DFT results

A (10-12) slab of Sc2InN (scandium indium nitride) in P63/mmc, No. 194 was studied in DFT-PBEsol, where its surface energy per unit area equals 1.47 J m⁻².

Ba2Zn2(AsO4)2(TeO3) in P21/c, No. 14 was studied in r2SCAN+U ΔSCF, scaled to measurement, where its predicted lowest Ce³⁺ 4f → 5d excitation energy equals 4.14 eV.